[r2SCAN+rVV10] P42/nmc ZrO2(001) on P63/mmc Co(10-10) (remark: this method missed its lab check): static dielectric constant κ of the film's parent bulk crystal perpendicular to the interface = 18.1, bulk ε∞ of the film material along the surface normal = 4.73
[r2SCAN meta-GGA] crystalline IrRe on an Al2O3 substrate, interfacial oxygen 7 nm⁻² (remark: a learned potential made the glass; this method failed its lab check): metal gate effective work function = 5.909 eV
[r2SCAN+rVV10] Ta (100) (Im-3m)/Ga2O3 (01-12) (R-3c) interface (remark: this method failed a lab check: work of separation): ideal work of separation = 3.01 J m-2
[r2SCAN+rVV10] Cu3Au (111) bonded to AlF3 (11−20) (remark: this method failed a lab check: a work of adhesion's change between two substrates): ideal work of separation = 0.28 J m-2, effective work of adhesion min(W_sep, 2γ_metal) = 0.28 J m-2, equilibrium contact angle = 146 deg
[r2SCAN+rVV10] Ag(001) on MgTiO3(0001) (ilmenite structure): interfacial distance = 2.25 Å
[r2SCAN with HSE06 band edges] Ir/Ga2AsP (001) stack (remark: this method failed a lab check: a barrier's change between two contacts on one III–V crystal; this method failed a lab check: a barrier's change between two nitrides or other such compounds on Si or Ge): electron Schottky barrier = 1.16 eV, hole Schottky barrier = 0.65 eV
[r2SCAN+rVV10] LaOBr (001) (P4/nmm)/TiC (100) (Fm-3m) interface (remark: this method missed its lab check): film k-value (static, out-of-plane) = 11.1
[r2SCAN+rVV10] BaAu2O4 (100) (I41/a)/Cu2HgSiSe4 (110) (Pmn21) interface: ideal work of separation = 1.20 J m-2, shortest nearest-neighbor distance across the interface = 1.86 Å, interface dipole potential step ΔV = 0.01 eV